zinc-blende GeSi [F-43m], Cr on Si's site, ordered model, neutral, 2 unpaired electrons | HSE06 (partly with r²SCAN force constants) + T-matrix (remark: not checked against measurements; leaves out scattering by the defect's spin or reorientation; from a small supercell, whose images affect the defect strongly; the real, disordered material conducts heat much less well) | first (lowest) phonon-scattering resonance frequency, from phase shifts, whether sharp or broad 2.1 THz
bixbyite indium oxide [Ia3̄, no. 206], substitutional B on the O site, q = +5, B displaced from the lattice site on relaxation, similar to a vacancy–interstitial complex | PBEsol (partly with r²SCAN force constants) + T-matrix (remark: not checked against measurements; the defect's scattering is probably a little low; a charged defect's resonance can depend on the cell's size) | first (lowest) phonon-scattering resonance frequency, from phase shifts, whether sharp or broad 2.0 THz
3C-silicon carbide [F4̄3m, no. 216], substitutional La on the Si site, in the q = -1 charge state | HSE06 (partly with r²SCAN force constants) + T-matrix (remark: not checked against measurements; the defect's scattering is probably a little low; a charged defect's resonance can depend on the cell's size; from a small supercell, whose images affect the defect strongly) | first (lowest) phonon-scattering resonance frequency, from phase shifts, whether sharp or broad 3.1 THz
monoclinic hafnium oxide [P2₁/c, no. 14], substitutional As on the O site, net defect charge -1, arsenic shifted from the triply coordinated oxygen position on relaxation | r²SCAN + T-matrix (remark: not checked against measurements; the defect's scattering is probably a little low; a charged defect's resonance can depend on the cell's size; the host's anharmonic force constants fit less well than usual) | first (lowest) phonon-scattering resonance frequency, from phase shifts, whether sharp or broad 2.2 THz
diamond cubic Si [Fd-3m], Br on Si's site, charge +2, 1 unpaired electron | PBEsol (partly with r²SCAN force constants) + T-matrix (remark: not checked against measurements; leaves out scattering by the defect's spin or reorientation; from a small supercell, whose images affect the defect strongly) | first (lowest) phonon-scattering resonance frequency, from phase shifts, whether sharp or broad 2.1 THz
cubic C (carbon) [Fd3̄m, no. 227], Bi at a substitutional site, charge state q = 0, spin S = 1/2 | HSE06 (partly with r²SCAN force constants) + T-matrix (remark: not checked against measurements; leaves out scattering by the defect's spin or reorientation; from a small supercell, whose images affect the defect strongly) | first (lowest) phonon-scattering resonance frequency, from phase shifts, whether sharp or broad 3.8 THz
zinc-blende boron phosphide, substitutional Ge on the P site, in the q = -1 charge state | PBEsol (partly with r²SCAN force constants) + T-matrix (remark: not checked against measurements) | first (lowest) phonon-scattering resonance frequency, from phase shifts, whether sharp or broad 5.7 THz
wurtzite aluminum nitride [P6₃mc, no. 186], interstitial W atom, neutral charge state | HSE06 (partly with r²SCAN force constants) + T-matrix (remark: not checked against measurements; from a small supercell, whose images affect the defect strongly) | first (lowest) phonon-scattering resonance frequency, from phase shifts, whether sharp or broad 4.6 THz
ZnInGaO4 [R3m], P on In's site, ordered model, charge +2 | HSE06 (partly with r²SCAN force constants) + T-matrix (remark: not checked against measurements; the defect's scattering is probably a little low; a charged defect's resonance can depend on the cell's size; the real, disordered material conducts heat much less well) | first (lowest) phonon-scattering resonance frequency, from phase shifts, whether sharp or broad 2.5 THz
wurtzite zinc oxide [P6₃mc, no. 186], substitutional Zr on the Zn site, in the q = +2 charge state | HSE06 (partly with r²SCAN force constants) + T-matrix (remark: not checked against measurements; the defect's scattering is probably a little low; a charged defect's resonance can depend on the cell's size; the change in the bonds probably reaches beyond the atoms calculated) | first (lowest) phonon-scattering resonance frequency, from phase shifts, whether sharp or broad 1.9 THz
beta-silicon nitride, substitutional Hf on the Si site, in the q = -2 charge state | r²SCAN + T-matrix (remark: not checked against measurements; the defect's scattering is probably a little low; a charged defect's resonance can depend on the cell's size; this method makes the pure crystal's conductivity far too high) | first (lowest) phonon-scattering resonance frequency, from phase shifts, whether sharp or broad 3.1 THz
cubic aluminum phosphide, interstitial Mg atom, in the q = +2 charge state | HSE06 (partly with r²SCAN force constants) + T-matrix (remark: not checked against measurements; the defect's scattering is probably a little low; a charged defect's resonance can depend on the cell's size) | first (lowest) phonon-scattering resonance frequency, from phase shifts, whether sharp or broad 6.4 THz